First-principles data

Within PBEsol, triclinic Au3Ag2In2 (space group P-1, no. 2) (remark: doubtful: it relaxed to a cell whose proportions differ from the given one's by over 8%) is found to have a density of states N(E) averaged over approximately EF ± 0.2 eV of 0.317 states/eV per atom, a Voigt–Reuss–Hill shear modulus of 18.01 GPa, a VRH Young's modulus of 51.38 GPa, a VRH Poisson's ratio of 0.426, a longitudinal sound velocity vl (polycrystalline) of 3.207 km s⁻¹ and a polycrystalline shear wave velocity of 1.151 km s⁻¹.
Ta2MoFe (space group Fm-3m) was studied in HSE06, where its density of states N(E) averaged over approximately EF ± 0.2 eV equals 0.237 states/eV per atom.
A 2D form of monoclinic HfTiTe4 (space group P2/m, no. 10) (layer number N = 1) was studied in rVV10 (remark: doubtful), where its density of states N(E) averaged over approximately EF ± 0.2 eV equals 0.347 states/eV per atom.
Within HSE06, the (101) surface plane of tetragonal Ag4Cu (space group P4/mmm, no. 123) (8.4 Å thick) is found to have a density of states N(E) averaged over approximately EF ± 0.2 eV of 0.271 states/eV per atom.
The (11-20) surface of Hf3NbN4 (space group R-3m) (4.7 Å film) was studied in optPBE-vdW, where its density of states N(E) averaged over approximately EF ± 0.2 eV equals 0.738 states/eV per atom.
A (10-10) slab of MgPd3Cu2 (≈7-Å-thick layer, film plane {211} in the underlying cubic frame, outermost Cu exchanged for Au) was studied in mBEEF, where its density of states N(E) averaged over approximately EF ± 0.2 eV equals 0.307 states/eV per atom.
The (100) surface of BaPd4Ge4 (space group I4/m) (8.6 Å film) was studied in MS-PBEl, where its density of states N(E) averaged over approximately EF ± 0.2 eV equals 0.348 states/eV per atom.
Within PBEsol, monoclinic Pd3AuCu (space group C2/c, no. 15) is found to have a density of states N(E) averaged over approximately EF ± 0.2 eV of 1.110 states/eV per atom.
Within optB88-vdW, the (10-11) surface of Ir2Rh (space group P-3m1) (11.0 Å film) is found to have a density of states N(E) averaged over approximately EF ± 0.2 eV of 1.235 states/eV per atom.
Within r²SCAN, Y3AuZn2 (space group P-3m1) is found to have a density of states N(E) averaged over approximately EF ± 0.2 eV of 0.645 states/eV per atom.
tetragonal Ru4RhPt3 (space group P4mm, no. 99) was studied in r²SCAN, where its density of states N(E) averaged over approximately EF ± 0.2 eV equals 1.074 states/eV per atom.
Within WC, a (110) slab of Sr3CaZn2 (~8 Å thick, outermost Ca replaced by Y) is found to have a density of states N(E) averaged over approximately EF ± 0.2 eV of 0.886 states/eV per atom.
orthorhombic AgZn4 (space group Immm, no. 71) was studied in LDA, where its density of states N(E) averaged over approximately EF ± 0.2 eV equals 0.244 states/eV per atom.
Within r2SCAN+SOC, the (010) surface plane of orthorhombic SnGe3 (space group Imm2, no. 44) (H-passivated thin film, t = 13.7 Å) is found to have a density of states N(E) averaged over approximately EF ± 0.2 eV of 0.017 states/eV per atom.
rhombohedral Ni2CuGe4 (space group R-3m, no. 166) was studied in PBEsol, where its density of states N(E) averaged over approximately EF ± 0.2 eV equals 0.366 states/eV per atom.
Within r²SCAN, the (100) surface plane of tetragonal FePt2Ga (space group I4/mmm, no. 139) (5.8 Å thick) is found to have a density of states N(E) averaged over approximately EF ± 0.2 eV of 0.570 states/eV per atom.
The (110) surface of SrSb2 (space group P21/m) (12.7 Å film) was studied in optB88-vdW, where its density of states N(E) averaged over approximately EF ± 0.2 eV equals 0.484 states/eV per atom.
The (110) surface of CoPtCu (space group P4mm) (7.6 Å film) was studied in WC, where its density of states N(E) averaged over approximately EF ± 0.2 eV equals 0.827 states/eV per atom, its spin polarization around the Fermi energy equals -54.81 % and its largest atomic spin magnetic moment equals 1.959 μ_B.
Within r²SCAN, the (110) surface of Ba4CaAg (space group P4/mmm) (8.7 Å film) is found to have a density of states N(E) averaged over approximately EF ± 0.2 eV of 1.384 states/eV per atom.
Within LDA, tetragonal CaRhGa3 (space group I4mm, no. 107) is found to have a density of states N(E) averaged over approximately EF ± 0.2 eV of 0.512 states/eV per atom.
The (110) surface plane of tetragonal AgCu (space group P4/mmm, no. 123) (6.1 Å thick) was studied in vdW-DF-C09 (remark: doubtful), where its density of states N(E) averaged over approximately EF ± 0.2 eV equals 0.264 states/eV per atom.
Within r2SCAN+SOC, the (100) surface plane of orthorhombic WP2 (6.3 Å thick) is found to have a density of states N(E) averaged over approximately EF ± 0.2 eV of 0.608 states/eV per atom.
The (110) surface plane of cubic MgHfPtZn (space group F-43m, no. 216) (9.1 Å thick) was studied in LDA, where its density of states N(E) averaged over approximately EF ± 0.2 eV equals 0.639 states/eV per atom.
The (100) surface of TaAu5 (space group C2/m) (17.9 Å film) was studied in r2SCAN+SOC, where its density of states N(E) averaged over approximately EF ± 0.2 eV equals 0.436 states/eV per atom.
Within HSE06, the (110) surface plane of orthorhombic Ti2Ni (space group Cmcm, no. 63) (8.5 Å thick) is found to have a density of states N(E) averaged over approximately EF ± 0.2 eV of 0.678 states/eV per atom.
A (100) slab of Ta4Co5 (≈12-Å-thick layer, film plane {110} in the underlying cubic frame, outermost Co exchanged for Ni) was studied in rev-vdW-DF2, where its density of states N(E) averaged over approximately EF ± 0.2 eV equals 1.078 states/eV per atom.
Within HSE03, a (110) slab of AgCu3 (slab thickness ca. 8 Å, Miller indices {100} referred to the underlying cubic lattice) (remark: doubtful) is found to have a density of states N(E) averaged over approximately EF ± 0.2 eV of 0.303 states/eV per atom.
Within LDA, the (100) surface plane of tetragonal Sc2Ni2In (space group P4/mbm, no. 127) (7.1 Å thick) (remark: doubtful) is found to have a density of states N(E) averaged over approximately EF ± 0.2 eV of 0.757 states/eV per atom.
Within r2SCAN+SOC, tetragonal AgAl (space group P4/mmm, no. 123) is found to have a density of states N(E) averaged over approximately EF ± 0.2 eV of 0.323 states/eV per atom.
The (10-10) surface of Ti3ZnN (space group P63/mmc) (14.7 Å film) was studied in HSE06, where its density of states N(E) averaged over approximately EF ± 0.2 eV equals 0.374 states/eV per atom.
Within HSE06, tetragonal NdScGe (space group I4/mmm, no. 139) is found to have a density of states N(E) averaged over approximately EF ± 0.2 eV of 0.278 states/eV per atom, a spin polarization around the Fermi energy of 64.05 % and a largest atomic spin magnetic moment of 3.307 μ_B.
Within BEEF-vdW, the (110) surface of Zr4ZnIn (space group C2/m) (14.5 Å film) is found to have a density of states N(E) averaged over approximately EF ± 0.2 eV of 0.790 states/eV per atom.